DFT results

According to PBEsol, In₃GaPAs₃ in R3m (remark: without LO-TO splitting) has a highest zone-center phonon frequency of 311 cm-1.

According to rVV10, AlGaTe₃ in P2₁/m (remark: without LO-TO splitting) has a highest zone-center phonon frequency of 272 cm-1.